In3AlAs3Sb (Pmm2), P = 0.5 GPa / HSE06 / calculated smallest direct gap: 0.560 eV
Hg5SeTe4 (R3m) / PET-OMat-S (machine-learned potential) / formation energy: -0.16 eV atom⁻¹
TiPt2S2Se4 (P3m1) / r2SCAN+D3(BJ)+SOC (remark: doubtful: the gap is so narrow that the bands may be crossed or inverted) / calculated smallest direct gap: 0.169 eV
PtTiCu2 (Cmmm) / HISS / mean atomic volume: 13.7 Å³ per atom
ScPdAg (Cmcm), [010]–[100] shear strain: +4.5% / r2SCAN / density of states within about 0.2 eV of the Fermi energy: 0.458 states/eV per atom / strain energy: 6.251 meV/atom / shear component of the stress tensor: 2.578 GPa
LiYSSe (R3m) / r2SCAN+D3(BJ) / formation energy: -2.11 eV atom⁻¹
CaInSiH (P3m1) / optB88-vdW / mean atomic volume: 19.9 Å³ per atom
ZrPdNiGe (F-43m) / PBEsol / density of states within about 0.2 eV of the Fermi energy: 0.498 states/eV per atom / average Fermi velocity: 4.050 10⁵ m/s
CoPtSe4 (P2/m) / r2SCAN+rVV10 / mean atomic volume: 19.1 Å³ per atom
half-Heusler TaIrGe / SCAN+rVV10 / formation energy: -0.83 eV atom⁻¹
BaLaCu2Zn2 (P-3m1) / PET-OMAD-S (machine-learned potential) (remark: doubtful: it relaxed to a cell whose proportions differ from the given one's by over 8%) / C44: 9.84 GPa / νH: 0.366 / vL (polycrystal): 3.104 km/s / transverse sound velocity vt of the polycrystalline aggregate: 1.428 km/s / elastic Debye temperature θD: 168.7 K
BaCrF6 (R-3m) / r2SCAN (remark: doubtful: the run may have ended in a false, metastable or unconverged electronic or spin state) / lowest ω_opt(Γ) (< 0 if imaginary): -639.1 1/cm
Pt4SiGe3 (Pmm2), at the lattice parameters of Sn4SiGe3 / SOGGA / density of states within about 0.2 eV of the Fermi energy: 0.924 states/eV per atom
FeCo2Mg4 (I4/mmm), at the lattice parameters of FeCo2Al4 / PBEsol+DMFT / maximum PM-phase persistent d-shell moment: 1.599 μB / maximum short-time (τ = 0) d-shell moment: 1.960 μB
CoGe2 (I4/mcm) / HSE12 / calculated VBM–CBM gap: 0.00 eV; vs experimental value: CoGe2 (phase not stated): band gap = 0 eV (metallic, no gap)
RbYSTe (R3m) / HSE06 / calculated VBM–CBM gap: 2.06 eV
TaAg2Al3 (P4mm) / PBEsol / density of states within about 0.2 eV of the Fermi energy: 0.428 states/eV per atom / ħω_p (directional average): 5.050 eV / ħω_p,ab: 5.541 eV / bare c-axis plasma frequency ωp,c: 3.885 eV / ⟨ρλ⟩ (orientational average): 12.41 10⁻¹⁶ Ω m² / resistivity–mean free path product in the basal plane: 10.65 10⁻¹⁶ Ω m²
Al5N2P2Sb (R3m) / PBEsol / lowest ω_opt(Γ) (< 0 if imaginary): 40.77 1/cm
NbIr3 (Pm-3m) / HSE06 / density of states within about 0.2 eV of the Fermi energy: 0.237 states/eV per atom / average Fermi velocity: 8.210 10⁵ m/s
CaSn4S5 (Immm) / PBEsol / highest zone-center phonon frequency of the computed cell: 235.8 1/cm
HfZrSSe3 (P1) / r2SCAN+D3(BJ) / mean atomic volume: 24.7 Å³ per atom
In2GaAlSb3As (P1), ε_biax = +1% in the (001) plane / HSE06 / calculated smallest direct gap: 0.698 eV / strain energy: 1.466 meV/atom / ⟨σ∥⟩ (tension positive): 0.833 GPa
La5YIn2N2 (I4/mmm) / PBEsol / formation energy: -0.94 eV atom⁻¹
In3Ga3S3TeSe2 (P31m) / B3LYP / calculated VBM–CBM gap: 1.57 eV